First-principles data

beta-molybdenum digermanide; LDA; near-Fermi-level density of states (DOS, window half-width ≈ 0.4 eV) 0.268 states/eV per atom